First-principles data

formula	space group	theory	remark	highest Γ-point phonon frequency [1/cm]
Nb₂CuGe	P4/mmm, #123	HSE06	without LO-TO splitting	275
FeCo2Sb	I4/mmm	GGA-PBEsol	without LO-TO splitting	240
Li2InScSe3S	P1	r²SCAN	without LO-TO splitting	345
ZrAuAl₂	P4/mmm, #123	optB88-vdW	without LO-TO splitting	303